DFT results

Q: What does r²SCAN give for Nb15Si4N21 (P-6m2, no. 187)?
A: The volume is 10.8 Å³/atom.

Task: estimate the HSE result for Ru2Te3Se (P21).
Answer: volume 20.7 Å³/atom

Task: estimate the r2SCAN+rVV10 result for Ba3TeO6 (I4_1/a, no. 88).
Answer: volume 16.3 Å³/atom

Q: What does r²SCAN give for Sc2MgB6 (Cmmm)?
A: The volume is 9.9 Å³/atom.